Calculated properties

Ca2ScIn2GaO8 (P21/m) by HSE06 => atomic volume 12 A^3/atom
Cd4Te3S (Pmm2) by r2SCAN+rVV10 => atomic volume 32 A^3/atom
BeTe (F-43m) by PBEsol => atomic volume 22 A^3/atom
TiNb2Sb (P42/mmc) by r2SCAN+rVV10 => atomic volume 18 A^3/atom
BiSnRb (I-42d, tetragonal) by r2SCAN => atomic volume 40 A^3/atom
RuO2H (Pmn21, orthorhombic) by r2SCAN => atomic volume 8 A^3/atom
Tc2Re3Mo3Zr4 (P4/mmm, tetragonal) by r2SCAN => atomic volume 17 A^3/atom
SnCu4Mg (F-43m, cubic) by r2SCAN => atomic volume 14 A^3/atom
MoMn6O12 (R-3, rhombohedral) by r2SCAN => atomic volume 10 A^3/atom
Cu2Nd14P6S7 (P63/mmc, hexagonal) by r2SCAN => atomic volume 24 A^3/atom
ThTiO4 (I41/a) by r2SCAN => atomic volume 13 A^3/atom
tetraindium triselenide (Pnma, orthorhombic) by r2SCAN => atomic volume 32 A^3/atom